Calculations on gaseous HfF3(OH) (name: trifluoro(hydroxo)hafnium) with r2SCAN-D4//ωB97X-D3(BJ) (remark: not checked against measurements) yield an ionization energy without geometry relaxation of 12.42 eV, an IP_ad of 11.87 eV, an adiabatic electron affinity (EA_a) of 0.08 eV and a vertical photodetachment energy of the anion of 1.88 eV.